Computed values

Q: What does r2SCAN+rVV10 give for NaAgGeBr₄ (Imma)?
A: The me*[010] is 0.29 m0, the electron effective mass along a is 0.71 m0 and the electron effective mass along the c axis is 0.90 m0.

Task: estimate the r2SCAN result for the Zr-Ti-Pd compound Zr₂TiPd₃ (Cmmm).
Answer: abs(CQ) for Ti 12.0 MHz and position of the highest-frequency peak in the titanium NQR spectrum 2.58 MHz

Task: estimate the r2SCAN result for Dy₂RuB₆ (dysprosium ruthenium boride) (Pbam).
Answer: Dy 5d orbital occupancy per atom 2.0, centroid of the occupied Dy 5d PDOS (EF = 0) -4.10 eV, Ru 4d orbital occupancy per atom 7.0, centroid of the occupied Ru 4d PDOS (EF = 0) -3.37 eV, B 2p orbital occupancy per atom 2.4 and centroid of the occupied B 2p PDOS (EF = 0) -4.36 eV

Q: What does r2SCAN give for FeNi (I41/amd)?
A: The CIELAB lightness L* is 84, the color coordinate a* is 0.00, the CIELAB b* is 5 and the chroma in the CIE L*a*b* colour space is 5.